DFT results

rev-vdW-DF2 gives an ordered monolayer of the amine C6H7N (R-NH2 → RNH2*, R = phenyl) on bare Mo(110) (4.09 molecules per nm², 2 per cell) (remark: this kind of calculation missed its lab check) a film thickness from the topmost atom of the uncoated substrate to the topmost atom of the monolayer, ignoring hydrogen of 5.1 Å.
rev-vdW-DF2 gives an ordered monolayer of the thiol C12H10S (R-SH → RS* + ½ H2, R = biphenyl-4-yl) on adsorbate-free Cu(111) surface (3.64 molecules per nm², 1 per cell) (remark: this kind of calculation missed its lab check; without the metal adatoms that real thiolates bind) a film thickness from the topmost atom of the uncoated substrate to the topmost atom of the monolayer, ignoring hydrogen of 8.6 Å.
rev-vdW-DF2 predicts that an ordered monolayer of the carboxylic acid C13H23F3O2 (R-COOH → RCOO* + H*, R = 12,12,12-trifluorododecyl, H* on a surface anion) on bare α-Al2O3(0001) (3.83 molecules per nm², 3 per cell) (remark: this kind of calculation missed its lab check; includes a rearrangement of the surface; a surface atom has sunk, which raises the work function, and another form may be as low) has a film thickness from the topmost atom of the uncoated substrate to the topmost atom of the monolayer, ignoring hydrogen of 14.9 Å.
rev-vdW-DF2 predicts that an ordered monolayer of the thiol C12H26S (R-SH → RS* + H*, R = dodecyl, H* on a surface anion) on bare rutile TiO2(110) (3.49 molecules per nm², 2 per cell) (remark: this kind of calculation missed its lab check; sensitive to the slab's thickness; protons moved, so the layer isn't quite the equation's product) has a film thickness from the topmost atom of the uncoated substrate to the topmost atom of the monolayer, ignoring hydrogen of 10.3 Å.